compound	symmetry	system	functional	net moment [μB/atom]
CuC4N2H4Cl2	C2/m	at 6 GPa	PBEsol+SOC	0.08